{"compound": "reaction Al(CH3CH(CH2)CH3)2(CH3O)* → Al(CH3CH(CH2)CH3)(CH3O)* + CH3CH(CH2)CH3* on Al-terminated D023-ZrAl3(110)", "method": "r2SCAN+rVV10//rev-vdW-DF2", "remark": "this method puts whole depositions too far uphill", "reaction energy for separately adsorbed reactants and products [eV]": -0.09}
{"compound": "reaction Rh(acac)(cod)* → Rh(cod)* + acac* on Rh(111) precovered with 23.5 B per nm²", "system": "1.57 nm² cell, acac: acetylacetonate, cod: 1,5-cyclooctadiene", "method": "harmonic transition-state theory on r2SCAN+rVV10//rev-vdW-DF2", "remark": "the same calculation in rev-vdW-DF2 missed its lab check on clean surfaces' barriers; the layer has a lower arrangement that the search missed; the barrier may be far too high, as the path may not begin at the reactant's lowest pose; the saddle has no imaginary mode on a rigid slab; the surface itself rearranges; the search may have missed a lower arrangement of the layer; DFT didn't follow the whole path; the saddle is mainly another motion than the bond's breaking; the slab's lower magnetic state isn't used; may be too fast, as any rise to the separated fragments isn't counted", "log₁₀ of the surface reaction probability per collision from the gas phase at 300 °C": 0.0}
{"compound": "amorphous In-Zn oxide (In:Zn = 1:1)", "system": "O atom (neighbours Zn at 1.97 Å (which has 4 O), In at 2.09 Å (4 O), In at 2.16 Å (6 O), Zn at 2.23 Å (4 O); 2.84 Å from the defect) at an O vacancy (charge 0; the missing O was bonded to 3 In; nearest metals In at 2.0 Å, In at 2.3 Å, In at 2.6 Å, Zn at 3.2 Å and Zn at 3.3 Å), 1 eV broadening, energy scale calibrated to ZnO's measured peak", "method": "r2SCAN with a full core hole", "remark": "not checked against measurements; a learned potential made the glass; it may ionize in a larger cell", "absolute height of the 1st of 4 peaks in the oxygen K-edge absorption spectrum [Mb]": 1.03, "oxygen K-edge photoabsorption cross section at peak 2 of 4 [Mb]": 0.58, "maximum cross-section of the 3rd of 4 peaks in the O K-edge absorption spectrum [Mb]": 0.48, "photoabsorption cross-section σ at O K-edge peak 4 of 4 [Mb]": 0.40}
{"compound": "a-InZnO (In:Zn = 5:1)", "system": "O atom (bonded to 4 In at 2.14 to 2.31 Å), defect-free quenched configuration #7", "method": "r2SCAN with semicore states", "remark": "such values missed their lab check; a learned potential made the glass", "¹⁷O quadrupolar coupling constant C_Q [MHz]": 1.94}
{"compound": "Ge(111), with one H on each top Ge atom", "system": "etch step (*Ge)3GeH + MeOH(g) → (*Ge)3Ge(OCH3) + H2(g) (MeOH replacing H), 1.25 nm² cell", "method": "HSE06-D3(BJ)//r2SCAN+rVV10 with a ωB97M-V cluster correction", "remark": "not checked against measurements", "binding energy of the reactant to the surface (negative if bound) [eV]": -0.20, "reaction energy from separated reactants to separated products [eV]": -0.08, "ΔE_rxn from isolated reactants to adsorbed products (before desorption) [eV]": -0.15, "energy required to desorb the volatile reaction product [eV]": 0.07}
{"compound": "wurtzite GaN", "space_group": "P6₃mc, hexagonal", "system": "manganese-fluorine pair (Mn_Ga–Fᵢ), charge 0, spin 3/2, about Cs symmetry, nucleus: Ga with 4 N at 1.94 to 1.98 Å, 3.22 Å from the atom with the most spin, mean of 2 alike", "method": "r2SCAN on HSE06 geometries", "remark": "the isotropic part lacks core polarization; in a test radical the isotropic part was over 25% off the all-electron value", "⁶⁹Ga isotropic hyperfine coupling [MHz]": 21.7, "b(⁶⁹Ga) (axial hf term, A∥ = a + 2b) [MHz]": 1.30}
{"compound": "ZnTe (F-43m) with Br on 1.56% of the Te sites (2.8×10²⁰ cm⁻³)", "system": "periodic array of neutral dopants, at the undoped r2SCAN+rVV10 lattice, no spin-orbit coupling", "method": "TASK on r2SCAN geometries", "remark": "not checked against measurements", "energy of the L valley above the CBM (undoped) [eV]": 0.262, "dopant-induced change in the L-valley offset from the conduction band edge [eV]": 0.132}
{"compound": "clean (111) surface of platinum", "system": "N atom (bonded to 2 C and Si, and to Pt of the surface; one of 2 alike) of intact adsorbed SiMe2(NMe2)2, areal coverage of 0.94 per square nanometer", "method": "RPBE ΔSCF on r2SCAN+rVV10 geometries", "remark": "its lab check passed, but had no case like this", "N 1s BE (vs. EF, one-point calibration to experiment) [eV]": 399.37}
{"compound": "β-Si₃N₄(0001) at surface densities of 6.0 F nm⁻² and 6.0 NH nm⁻²", "system": "etch step H(g) → H (on the site's own Si), with the surface's N-Si parted (the first reaction of H• near the Si-N back bond (to *NH) of (*N)2(*NH)SiF), 1.50 nm² surface cell", "method": "HSE06-D3(BJ)//r2SCAN+rVV10 with a CCSD(T) cluster correction", "remark": "not checked against measurements", "binding energy of the reactant to the surface (negative if bound) [eV]": -0.02, "reaction energy ΔEr (product relative to isolated reactants) [eV]": 1.40}
{"compound": "amorphous In-Ga oxide (In:Ga = 2:1)", "system": "108 O atoms, defect-free, quenched sample 5", "method": "r2SCAN with semicore states", "remark": "such values missed their lab check; a learned potential made the glass", "¹⁷O C_Q magnitude averaged over all sites [MHz]": 3.42, "mean oxygen-17 quadrupolar coupling magnitude C_Q for the 47 atoms with 3 metal nearest neighbours [MHz]": 4.78, "mean oxygen-17 quadrupolar coupling magnitude C_Q for the 61 atoms with 4 metal nearest neighbours [MHz]": 2.37}
{"compound": "MoCl₅ on the Si-terminated (110) surface of Mo₃Si precovered with 7.4 Cl/nm²", "system": "surface cell area 1.35 nm²", "method": "rev-vdW-DF2", "remark": "this method missed its lab check on clean surfaces; the layer rearranges into a higher form than its reference, and a lower one may exist", "energy of adsorption (negative = exothermic) [eV]": -0.87}
{"compound": "cubic Si", "space_group": "Fd3̄m, cubic", "system": "B dopant replacing Si at the Frank partial bounding an intrinsic stacking fault, Burgers vector 1/3⟨111⟩, line along ⟨110⟩, fault plane (111), core structure: 5/7 ring, with every atom fourfold, one defect per 15.4 Å of line", "method": "r2SCAN meta-GGA", "remark": "this method missed its lab check", "binding energy to the dislocation in charge state -1 (positive = attractive) [eV]": 0.74}
{"compound": "vacuum-separated ZrO₂ (101) slab containing 8 cation layers and constructed from the monoclinic structure (space group P21/c)", "system": "2 H₂O adsorbed on each surface per 42 Å² cell", "method": "r2SCAN+rVV10", "remark": "not checked against measurements; sensitive to the arrangement of H; the k-mesh can miss a band edge", "two-surface average ionization energy (IE) [eV]": 7.16, "electron affinity χ (two-surface average) [eV]": 2.64, "calculated band-gap energy (counting any surface states) [eV]": 4.52}
{"compound": "InGaZnO₄ (amorphous, low density, 5.53 g/cm³)", "system": "hydroxyl's O at interstitial H (charge +1)", "method": "r2SCAN with a full core hole", "remark": "such values missed their lab check; a learned potential made the glass; some sites aren't minima in HSE06; some sites include a lasting rearrangement of the glass", "defect-induced shift of the O K-edge XANES centroid for the same atom (mean of the 5 sites with 2 In + 1 Zn coordination) [eV]": 0.93, "averaged shift in the mean absorption energy of the O K edge relative to the same atom without the defect, 3 sites bonded to 3 In [eV]": 1.14, "defect-induced shift of the O K-edge XANES centroid for the same atom (mean of the 4 sites with 1 In + 1 Ga coordination) [eV]": 0.89, "ΔE_centroid(O K-edge), defect minus pristine at the same atom, mean of 3 sites bonded to 1 In, 1 Ga and 1 Zn [eV]": 0.96}
{"compound": "HfO₂", "system": "O primary knock-on atom (PKA), monoclinic baddeleyite, a < b < c, β = 99°, PKA site CN = 3 (Hf), N = 192 atoms, T = 0 K, recoil angle ≈ 3° to [010] and 40° to a bonded neighbor's direction, O atom 2.5 Å ahead at impact parameter 1.2 Å, E_PKA = 22.6 eV, one MD run", "method": "r2SCAN meta-GGA", "remark": "not checked against measurements", "stored energy of the relaxed damage [eV]": 4.97}
{"compound": "4H-SiC", "space_group": "P6₃mc, hexagonal", "system": "phosphorus-scandium pair (P_C–Sc_Si), on the quasi-cubic site of C and the quasi-cubic site of Si, net spin 1 μB at charge +1 and 0 μB at charge 0", "method": "HISS", "remark": "this method missed its lab check", "(+/0) CTL above the VBM [eV]": 0.53, "(+/0) CTL below the CBM [eV]": 3.15}
{"compound": "clean (111) surface of iridium", "system": "band of the C-H stretch of CH bonded to two C and Ir (the higher in wavenumber of 2 such; 4 modes per cell) at the reacting site before the step C5H5* + H* → CpH (earlier: CpH dissociates at a bond to H), cell area 1.0 nm²", "method": "r2SCAN+rVV10", "remark": "not checked against measurements", "infrared intensity per cell for polarization perpendicular to the surface [km/mol]": 0.9}
{"compound": "rutile TiO₂", "system": "titanium-site vanadium, charge 0, spin 1/2, about C2v symmetry, nucleus: O with 3 Ti at 1.93 to 2.00 Å, 5.45 Å from the atom with the most spin, mean of 4 alike", "method": "DD-PBE0 on HSE06 geometries", "remark": "its structure isn't quite that of the measured centre; the sign means little, as η is near 1", "e²qQ/h for ¹⁷O [MHz]": 1.39}
{"compound": "a-InGaO (In:Ga = 1:5)", "system": "Ga atom (bonded to 5 O at 1.85 to 1.99 Å), defect-free quenched configuration #6", "method": "LAK on r2SCAN geometries", "remark": "such values missed their lab check; a learned potential made the glass", "C_Q(⁷¹Ga) [MHz]": 9.2}
{"compound": "alpha-Al₂O₃", "system": "hafnium-hydrogen pair (Hf_Al–Hᵢ), charge -1, spin 1/2, about C1 symmetry, nucleus: O with 3 Al at 1.81 to 1.91 Å and 1 Hf at 2.09 Å, 2.09 Å from the atom with the most spin", "method": "DD-PBE0 on HSE06 geometries", "remark": "the sign means little, as η is near 1", "e²qQ/h for ¹⁷O [MHz]": 2.68}
{"compound": "O/TiN(111) (1 ML in bulk-continuation N sites, 1/3 of the O present as OH)", "system": "Hf atom (in C8H27HfN4; bonded to 4 N, and to O of the surface) of reacted Hf(NMe2)4 (turned into C8H27HfN4 (with H3 from the slab, on O)), areal coverage of 0.62 per square nanometer", "method": "PBEsol ΔSCF on r2SCAN+rVV10 geometries", "remark": "not checked against measurements; an idealized termination; other products may be lower; less sure for a transition metal in a compound", "ΔBE(Hf 4f7/2) + Φ(adsorbate-free surface), relative to Hf coordinated to 4 N in gaseous Hf(NMe2)4 [eV]": 0.34}
{"compound": "H_i near the interface between amorphous Al₂O₃ and β-Ga₂O₃(2̄01)", "system": "5.0 Å into the β-Ga2O3 from interface 2, bonded to 1 O at charge +1, bonded to 2 Ga at charge -1", "method": "r2SCAN meta-GGA", "remark": "one site in one model; one charge is only metastable; the same calculation in HSE06 missed its lab check", "(+1/-1) charge transition level above the VBM of β-Ga₂O₃ [eV]": 3.34}
{"compound": "In at the Σ11 (113)[1-10] symmetric tilt grain boundary in bcc Mo", "system": "substituting on the most open Mo site, one solute atom per 0.99 nm²", "method": "r2SCAN meta-GGA", "remark": "this method missed its lab check", "energy of the segregated solute minus that of the solute on a substitutional site in bulk Mo [eV]": -1.53}
{"compound": "isolated Bi adatom on Pd(100)", "method": "transition-state theory on PBEsol", "remark": "the same calculation in r2SCAN+rVV10 missed its lab check on barriers", "Γ_hop per path in the easiest direction at 25 °C [s⁻¹]": 6.6e-06, "Γ_hop per path in the easiest direction at 100 °C [s⁻¹]": 0.022, "Γ_hop per path in the easiest direction at 250 °C [s⁻¹]": 220, "Γ_hop per path in the easiest direction at 400 °C [s⁻¹]": 37000}